Simulation summary

DFT-r2SCAN predicts that K2BeSnSb2 (R3m) has a net magnetic moment of 0.00 μB/atom.
DFT-r2SCAN predicts that NaMg3Tl3Pb (R-3m) has a net magnetic moment of 0.00 μB/atom.
DFT-r2SCAN gives BaCaPd (Pnma) a net magnetic moment of 0.00 μB/atom.
r²SCAN+rVV10 predicts that RbTlTe2O6 (R3m) has a net magnetic moment of 0.00 μB/atom.